r2SCAN with HSE06 band edges gives SrSi in contact with Si(110), with segregated Se (remark: this method failed its lab check) an electron barrier of 0.41 eV and a hole barrier of 0.71 eV.

r2SCAN+rVV10 with HSE06 band edges gives a rhombohedral As(0001) contact on tetragonal AgGaS2(110) (remark: this method failed a lab check: a barrier's change between two metals on one substrate) an electron barrier of 0.75 eV and a hole barrier of 1.52 eV.

HSE06 gives interstitial H at the interface of Al(001) with As-terminated GaAs(001) (areal density 1.56 × 10¹⁴ cm⁻²) (remark: an idealized interface; the same calculation in r2SCAN failed its lab check on Si and Ge) an electron barrier of 0.70 eV and a hole barrier of 0.65 eV.

r2SCAN+rVV10 with HSE06 band edges predicts that a tetragonal Mn2Au(110) contact on rhombohedral KDyS2(0001) (remark: this method failed a lab check: a barrier's change between two metals on one substrate; 4f levels left out) has an electron barrier of 2.90 eV and a hole barrier of 0.26 eV.